Computed values

## La2TlN (space group Cmcm), (150) surface
r2SCAN results
electron work function: 2.7 eV

## lanthanum boride LaB<sub>6</sub> (space group Pm-3m, #221), (110) facet
r2SCAN results
electron work function: 3.5 eV
measured: work function 2.5 eV (single crystal, (110) face, 298 K, clean, photoelectron spectroscopy)

## VMo2O6 (space group P42/mnm), (101) surface
r²SCAN+U+rVV10 results
electron work function: 5.8 eV

## TaSe3 (space group P21/m), (001) surface
r²SCAN+D4 results
electron work function: 5.5 eV

## Zr<sub>5</sub>Pb<sub>3</sub> intermetallic (space group P6<sub>3</sub>/mcm, #193), (0001) facet
r²SCAN+rVV10 results
electron work function: 3.4 eV

## Sr6In2N (space group Fm-3m), (111) surface
r2SCAN results
electron work function: 3.1 eV

## (110)-oriented Heusler InNi<sub>2</sub>Sc surface, ISPIN = 1
r2SCAN results
electron work function: 4.0 eV

## (100)-oriented C<sub>3</sub>Hf<sub>4</sub>N surface (space group I4/mmm, #139)
r2SCAN results
electron work function: 3.3 eV

## Zr<sub>3</sub>Pd<sub>4</sub> intermetallic (space group R-3, #148), (02-21) facet
r2SCAN results
electron work function: 3.7 eV

## LaMg2Ni (space group Cmcm), (100) surface, no spin
r2SCAN results
electron work function: 3.1 eV

## Ca5Si3 (space group I4/mcm), (112) surface
r2SCAN results
electron work function: 2.3 eV

## Ti<sub>2</sub>Ga<sub>3</sub> intermetallic (space group P4/m, #83), (100) facet
r2SCAN results
electron work function: 4.5 eV

## calcium lanthanum palladium silicide CaLaPd<sub>4</sub>Si<sub>4</sub> (space group P4/mmm, #123), (112) facet
r2SCAN results
electron work function: 4.0 eV

## Hf2CuSi4 (space group Cmcm), (171) surface
PBEsol results
electron work function: 4.5 eV

## (10-11)-oriented omega-phase Zr surface
r2SCAN results
electron work function: 3.8 eV
measured: Zr (P63/mmc): work function 4.1 eV (thermionic emission)

## (110)-oriented Cu3Au-type InPt<sub>3</sub> surface
r2SCAN results
electron work function: 4.7 eV